Computed values

| Crystal | Case | Method | Remark | Result |
|---|---|---|---|---|
| reaction dmbd* → CH3C(CH2)C(CH2)CH2* + H* on Ru(10-15) | dmbd: 2,3-dimethylbutadiene | rev-vdW-DF2 | not checked against measurements | ΔE_rxn (species adsorbed separately) -0.21 eV |
| gas-phase reaction WH6 + H2O → WH5(OH) + H2 | - | transition-state theory on r2SCAN-D4//PBE0-D3(BJ) | not checked against measurements; the reactants first form a complex; the barrier from the reactants' complex may be much higher; at the collision or kT/h limit | log10(k′/s⁻¹), with k′ the pseudo-first-order rate constant at 100 Pa co-reactant and 200 °C 7.0 |
| amorphous In-Ga mixed oxide with a molar In-to-Ga ratio of 3:1 | In atom (bonded to 6 O; 3.04 Å from the defect) at interstitial H (charge +1; as a hydroxyl; nearest metals In at 2.5 Å, In at 2.7 Å, In at 2.7 Å, In at 2.9 Å and In at 3.0 Å) | r2SCAN | such values missed their lab check, which had only other elements; a learned potential made the glass; includes a lasting rearrangement of the glass | C_Q(¹¹⁵In) -92 MHz; η (EFG) 0.77 |
| (010) surface of fluorinated β-Ga2O3, 11.6 F atoms/nm² | ligand transfer F* + GeCl4 → Cl* + GeFCl3, which hands Cl to a top Ga atom (originally bonded to 3 F and 2 O), 1.37 nm² surface cell | r2SCAN+rVV10 | the surface is metastable, as it has a lower form | zero-point correction to the activation barrier from the adsorbed state -0.01 eV; zero-point contribution to the energy of the transition state above the separated reactants 0.02 eV; zero-point energy change upon adsorption prior to reaction 0.03 eV |